Simulation summary

Calculations on Ca2SnO4 (Pbam) with a calculation of effective masses (r²SCAN on HSE06's structure, without spin-orbit coupling) yield an energy separation between the CBM and the opposite-spin conduction band edge of 0.00 eV, a CB to CB+1 separation ΔE at the CBM k-point of 1.55 eV, a minimum splitting between the top two valence bands near the VBM of 0.00 eV, an effective hole mass m$_h$* along the direction of smallest mass of 2.27 mₑ, a hole effective mass in the heaviest direction of 4.27 mₑ and a magnitude of the exchange splitting of the valence band edge of 0.00 eV.

Calculations on TiGeTe4 (Cmc21) with r2SCAN yield an energy separation between the CBM and the opposite-spin conduction band edge of 0.00 eV, a CB to CB+1 separation ΔE at the CBM k-point of 0.00 eV, a minimum splitting between the top two valence bands near the VBM of 0.02 eV, an effective hole mass m$_h$* along the direction of smallest mass of 0.44 mₑ, a hole effective mass in the heaviest direction of 0.91 mₑ and a magnitude of the exchange splitting of the valence band edge of 0.00 eV.